Calculated properties

With r2SCAN+rVV10, we obtain for a freestanding (001)-oriented monoclinic ZrO<sub>2</sub> (P21/c) thin film with a thickness of 6 cation layers (2×1 cell, bare, doped with 2 N for O and 1 O vacancy per 54 Å² cell, dopants in the middle layers) (remark: not checked against measurements; the doped film is only metastable) a mean number of cations bound to N of 4, an average N bond length of 2.170 Å, a mean QTAIM charge of N of -1.69 e, a shortest N–V_O distance of 4.02 Å, a d<sub>min</sub>(N–N) of 5.59 Å and a shortest distance from O vacancy to N of 2.23 Å.